DFT results

harmonic transition-state theory on RPBE//rev-vdW-DF2 gives dissociation of adsorbed CH₂C into CHC* and H* on Si-terminated Mo₃Si(110) a 200 °C forward rate constant, log10(k/s⁻¹) of 1.7, a 300 °C forward rate constant, log10(k/s⁻¹) of 3.6, a 400 °C forward rate constant, log10(k/s⁻¹) of 5.1 and a log10 of the reverse rate coefficient in s⁻¹ per surface site at 300 °C, for unit coverages of the reacting species of 10.1.